Q: What does r2SCAN meta-GGA give for LaMg6Sn2 (space group P4/mmm)?
A: The modulus of elasticity in shear is 25 GPa and the Young modulus is 63 GPa.

Q: What does r2SCAN meta-GGA give for NbCa$_{7}$Si$_{2}$N$_{9}$ (space group #11)?
A: The modulus of elasticity in shear is 67 GPa and the Young modulus is 166 GPa.

Task: estimate the r2SCAN+rVV10 result for PtLa$_{3}$Si$_{3}$ (space group #44).
Answer: modulus of elasticity in shear 34 GPa and Young modulus 89 GPa

Q: What does r2SCAN+rVV10 give for Y$_{2}$CSe (space group #194)?
A: The modulus of elasticity in shear is 75 GPa and the Young modulus is 181 GPa.

Task: estimate the r2SCAN meta-GGA result for V$_{3}$Ca$_{2}$O$_{8}$ (space group #12).
Answer: modulus of elasticity in shear 56 GPa and Young modulus 147 GPa

Task: estimate the r2SCAN meta-GGA result for SnZnMg (space group #216).
Answer: modulus of elasticity in shear 30 GPa and Young modulus 78 GPa

Q: What does r2SCAN meta-GGA give for Mo$_{2}$GaLiO$_{8}$ (space group #2)?
A: The modulus of elasticity in shear is 32 GPa and the Young modulus is 81 GPa.

Task: estimate the r2SCAN meta-GGA result for SnZr$_{3}$ (space group #221).
Answer: modulus of elasticity in shear 41 GPa and Young modulus 109 GPa